DFT results

We ran PBEsol ΔSCF on r2SCAN+rVV10 geometries on a surface Hf atom (bonded to 7 O; 2.6 Å below the adsorbate-free surface's top heavy atom) beside intact adsorbed Ta(NMe2)5 on a-HfO<sub>2</sub> with OH coverage of 6.7 nm⁻² (surface concentration Γ = 0.84 nm⁻²) (remark: its lab check passed, but had no case like this; one small patch, and a learned potential made the glass; its calibration, in a metal, may not carry over; a bond of the surface opens; less sure for a transition metal in a compound) and found that its core-level Hf 4f7/2 binding energy (from the vacuum level of the adsorbate-free surface, calibrated to one measured line) is 20.65 eV.